DFT results

| Formula | Symmetry | Case | Method | Remark | Result |
|---|---|---|---|---|---|
| Ba2MgAu | - | (110) film, about 8 Å thick (on the ordered crystal's own axes) | rev-vdW-DF2 | - | electron work function 2.72 eV |
| BaLi4As2(10-11) surface | R-3m | 11.4 Å thin film | LAK | doubtful: it includes the strain energy of another functional's geometry | surface energy σ 0.47 J/m^2 |